Computed values

When holes in monoclinic AgGa(SeO4)2 (C2/m) is calculated with r2SCAN + SOC (remark: The holes are so heavy that they may hop rather than move in bands, which the calculation assumes), the Seebeck coefficient at 900 K (doping 1e+18 per cm³) is 832 μV/K, the Seebeck coefficient at 900 K (doping 1e+19 per cm³) is 636 μV/K, the Seebeck coefficient at 900 K (doping 1e+20 per cm³) is 437 μV/K and the Seebeck coefficient at 900 K (doping 1e+21 per cm³) is 237 μV/K.
We ran r2SCAN + SOC on electrons in orthorhombic barium metatitanate (BaTiO3) (C222_1) and found that its Seebeck coefficient at 900 K (doping 1e+18 per cm³) is -672 μV/K, its Seebeck coefficient at 900 K (doping 1e+19 per cm³) is -474 μV/K, its Seebeck coefficient at 900 K (doping 1e+20 per cm³) is -287 μV/K and its Seebeck coefficient at 900 K (doping 1e+21 per cm³) is -158 μV/K.
When electrons in triclinic CsBi2Br7 (P-1) is calculated with r2SCAN + SOC, the Seebeck coefficient at 900 K (doping 1e+18 per cm³) is -720 μV/K, the Seebeck coefficient at 900 K (doping 1e+19 per cm³) is -522 μV/K, the Seebeck coefficient at 900 K (doping 1e+20 per cm³) is -322 μV/K and the Seebeck coefficient at 900 K (doping 1e+21 per cm³) is -109 μV/K.
We ran HSE06 + SOC on holes in monoclinic Al(TeO3)F (P2_1/c) and found that its Seebeck coefficient at 900 K (doping 1e+18 per cm³) is 772 μV/K, its Seebeck coefficient at 900 K (doping 1e+19 per cm³) is 574 μV/K, its Seebeck coefficient at 900 K (doping 1e+20 per cm³) is 376 μV/K and its Seebeck coefficient at 900 K (doping 1e+21 per cm³) is 187 μV/K.
We ran HSE06 + SOC on electrons in monoclinic Ag2ZnSnTeS3 (Cm) and found that its Seebeck coefficient at 900 K (doping 1e+18 per cm³) is -400 μV/K, its Seebeck coefficient at 900 K (doping 1e+19 per cm³) is -232 μV/K and its Seebeck coefficient at 900 K (doping 1e+20 per cm³) is -108 μV/K.
We ran HSE06 + SOC on holes in marcasite ruthenium diphosphide and found that its Seebeck coefficient at 900 K (doping 1e+18 per cm³) is 642 μV/K, its Seebeck coefficient at 900 K (doping 1e+19 per cm³) is 478 μV/K, its Seebeck coefficient at 900 K (doping 1e+20 per cm³) is 286 μV/K and its Seebeck coefficient at 900 K (doping 1e+21 per cm³) is 138 μV/K.
We ran HSE06 + SOC on electrons in rhombohedral Sr2SeS (R-3m) and found that its Seebeck coefficient at 900 K (doping 1e+18 per cm³) is -633 μV/K, its Seebeck coefficient at 900 K (doping 1e+19 per cm³) is -435 μV/K, its Seebeck coefficient at 900 K (doping 1e+20 per cm³) is -242 μV/K and its Seebeck coefficient at 900 K (doping 1e+21 per cm³) is -87 μV/K.
When electrons in SiO2 (Ibam) is calculated with r2SCAN + SOC, the Seebeck coefficient at 900 K (doping 1e+18 per cm³) is -549 μV/K, the Seebeck coefficient at 900 K (doping 1e+19 per cm³) is -352 μV/K and the Seebeck coefficient at 900 K (doping 1e+20 per cm³) is -168 μV/K.